First-principles data

At the r2SCAN+U level, NaTaVO5 (space group C2/c, monoclinic) shows a net moment of 0.00 μB/atom.
Measurements on PbS (NaCl type, Fm-3m) find a band gap of 0.42 eV (300 K, direct). Measurements on PbS (rocksalt, Fm-3m) find a smallest direct gap of 0.41 eV (300 K). According to DFT-HSE06, PbS (space group P21/m, monoclinic) has a calculated least direct gap of 1.36 eV, a calculated band gap with spin-orbit coupling of 1.12 eV and a calculated least direct gap with spin-orbit coupling of 1.23 eV.